compound, space group, functional, result
LaP₅O₁₄, P2₁/c, DFT-r2SCAN, mean on site force constant (La) 193 N/m; mean on site force constant (P) 1036 N/m; mean on site force constant (O) 402 N/m
Sc₃AlO₆, R3̄, DFT-r2SCAN, mean on site force constant (Sc) 284 N/m; mean on site force constant (Al) 296 N/m; mean on site force constant (O) 220 N/m
BiSeI, Pnma, r2SCAN+rVV10, mean on site force constant (Bi) 94 N/m; mean on site force constant (Se) 105 N/m; mean on site force constant (I) 40 N/m
Gd(SO₄)Cl, P2₁/c, DFT-r2SCAN, mean on site force constant (Gd) 173 N/m; mean on site force constant (S) 1251 N/m; mean on site force constant (Cl) 66 N/m; mean on site force constant (O) 372 N/m
CuAuAl₂Se₄, I4̄2m, DFT-r2SCAN, mean on site force constant (Cu) 63 N/m; mean on site force constant (Au) 40 N/m; mean on site force constant (Al) 153 N/m; mean on site force constant (Se) 142 N/m
Bi2MnSe4, C2/m, r2SCAN+rVV10, mean on site force constant (Bi) 91 N/m; mean on site force constant (Mn) 60 N/m; mean on site force constant (Se) 82 N/m
ullmannite-type IrSbSe, -, DFT-r2SCAN, mean on site force constant (Ir) 269 N/m; mean on site force constant (Sb) 234 N/m; mean on site force constant (Se) 186 N/m
Ta2VO6, C2/m, r2SCAN+U, mean on site force constant (Ta) 633 N/m; mean on site force constant (V) 142 N/m; mean on site force constant (O) 252 N/m